an optimally tuned hybrid with spin-orbit coupling run on Li3InO3 (No. 148) finished: calculated band-gap energy = 5.84 eV
DD-RSH-CAM with spin-orbit coupling run on SrBNCl2 (P3m1) finished: calculated band-gap energy = 6.84 eV